First-principles data

PBEsol run on Au2CuIn4 in R-3m, rhombohedral finished: formation energy from the elements = -0.16 eV per atom
rev-vdW-DF2 run on Sr2FeO3Cl in P4/nmm, tetragonal finished: formation energy from the elements = -2.47 eV per atom
PET-OMAD-S (machine-learned potential) run on Tl2TaSBr5 in I4mm, tetragonal finished: formation energy from the elements = -0.95 eV per atom
r2SCAN run on CdMg3Se2Te2 in R3m, rhombohedral finished: formation energy from the elements = -1.08 eV per atom
RPA@r2SCAN run on Ta2W3Pb in Cmmm, orthorhombic finished: formation energy from the elements = 0.35 eV per atom
PBEsol run on BeZn4S5 in R3m, rhombohedral finished: formation energy from the elements = -0.84 eV per atom
revTPSS run on IrAsS in Pmn21, orthorhombic (remark: doubtful: it includes the strain energy of another functional's geometry) finished: formation energy from the elements = -0.48 eV per atom
PBEsol run on CaInBr6 in Fm-3m finished: formation energy from the elements = -1.11 eV per atom
MACE-MPA-0 (machine-learned potential) run on TaS2 in P-6m2, hexagonal (remark: doubtful: it includes the strain energy of another functional's geometry) finished: formation energy from the elements = -1.05 eV per atom [experiment: TaS2 (phase not stated): formation enthalpy -84.6 kcal/mol (298 K)]
r2SCAN+rVV10 run on PtMoSe4 in C2/m, monoclinic finished: formation energy from the elements = -0.33 eV per atom
r2SCAN+rVV10 run on BaMgCu in P4/nmm, tetragonal (remark: doubtful: it includes the strain energy of another functional's geometry) finished: formation energy from the elements = 0.00 eV per atom
PBEsol run on Ni2In-type Mn2Sn in P63/mmc, hexagonal, FM state finished: formation energy from the elements = 0.18 eV per atom
SevenNet-l3i5 (machine-learned potential) run on InCu5Sn2 in Pmm2, orthorhombic finished: formation energy from the elements = 0.05 eV per atom
PET-MAD-S 1.6+D3(BJ) (machine-learned potential) run on InSeCl7 in P1, triclinic finished: formation energy from the elements = -0.89 eV per atom
PET-OMat-S (machine-learned potential) run on Nb5CN4 in R-3m, rhombohedral finished: formation energy from the elements = -0.85 eV per atom
HSE06 run on CaTlO3 in Pm-3m, cubic (remark: doubtful: it includes the strain energy of another functional's geometry) finished: formation energy from the elements = -1.00 eV per atom
r2SCAN run on HfWO5 in Pm, monoclinic finished: formation energy from the elements = -2.85 eV per atom
PBEsol run on Zr2CoNiSb2 in P-4m2, tetragonal finished: formation energy from the elements = -0.74 eV per atom
LDA run on Ge3Si5 in Fmm2 (remark: doubtful: it includes the strain energy of another functional's geometry) finished: formation energy from the elements = 0.01 eV per atom
r2SCAN run on Na4TeO5 in I4, tetragonal finished: formation energy from the elements = -1.66 eV per atom
MACE-MPA-0 (machine-learned potential) run on Al2GaP2As in I4mm, tetragonal finished: formation energy from the elements = -0.21 eV per atom
r2SCAN+rVV10 run on FeMnCo2Ni8 in P-31m, trigonal finished: formation energy from the elements = -0.04 eV per atom
TM run on ZrAuSn in Pnma, orthorhombic finished: formation energy from the elements = -0.56 eV per atom
mBEEF run on KAsO3 in Immm, orthorhombic (remark: doubtful: it includes the strain energy of another functional's geometry) finished: formation energy from the elements = -1.62 eV per atom